DFT results

| compound | space group | method | ΔH_f [eV atom⁻¹] |
|---|---|---|---|
| monoclinic CaRhF6 (calcium rhodium fluoride) | C2/m, monoclinic | DFT (r2SCAN) | -2.67 |
| rhombohedral Ca4ZnTa3N8 (calcium zinc tantalum nitride) | R-3m, rhombohedral | DFT (r2SCAN) | -1.27 |
| triclinic C12H11I2N2ORh | P-1, triclinic | r²SCAN+rVV10 | -0.12 |
| Cs6Ag2Br3Cl | C2/m | r²SCAN+rVV10 | -1.30 |
| orthorhombic intermetallic Ta5Al2Sn | Fmmm, orthorhombic | DFT (r2SCAN) | -0.21 |
| Mg8PdSi2 | C2/m | DFT (r2SCAN) | -0.17 |
| orthorhombic intermetallic HfCu5Zn7 | Imm2, orthorhombic | DFT (r2SCAN) | -0.14 |
| orthorhombic Sc6InSi2 (scandium indium silicide) | Immm, orthorhombic | DFT (r2SCAN) | -0.61 |
| monoclinic intermetallic Mg3Mn2Ga7 | C2/c, monoclinic | DFT (r2SCAN) | -0.12 |
| tetragonal ScSbSe | P4/nmm, tetragonal | DFT (r2SCAN) | -1.24 |
| LiEu2Pd4Si3 | P-4m2 | DFT (r2SCAN) | -0.81 |
| orthorhombic intermetallic V2Ni2Ga | Cmmm, orthorhombic | DFT (r2SCAN) | -0.24 |
| trigonal RbLu(SeO4)2 | P-3, trigonal | DFT (r2SCAN) | -1.68 |
| orthorhombic Ti5Ta5Si6 (titanium tantalum silicide) | Amm2, orthorhombic | DFT (r2SCAN) | -0.70 |
| hexagonal Hf4CuC3 (hafnium copper carbide) | P63/mmc, hexagonal | DFT (r2SCAN) | -0.80 |
| monoclinic C12H10Co2O11S2 | C2/c, monoclinic | r²SCAN+rVV10 | -0.68 |
| orthorhombic intermetallic Y4PdCu3 | Pmm2, orthorhombic | DFT (r2SCAN) | -0.41 |
| triclinic MgV8(PO4)12 | P1, triclinic | r²SCAN+U | -2.46 |
| rhombohedral Mg2FeAsO6 | R3, rhombohedral | r²SCAN+U | -2.17 |
| orthorhombic intermetallic Ca5Cu | Pmma, orthorhombic | DFT (r2SCAN) | 0.01 |
| monoclinic NiPdSe4 (nickel palladium selenide) | P2/m, monoclinic | r²SCAN+rVV10 | -0.32 |
| Ba2ReO3N | Cmcm | DFT (r2SCAN) | -2.17 |
| tetragonal intermetallic Sc5Pd4Ga | P4/mmm, tetragonal | DFT (r2SCAN) | -0.86 |
| tetragonal RbNiP (rubidium nickel phosphide) | P4/nmm, tetragonal | r²SCAN+rVV10 | -0.48 |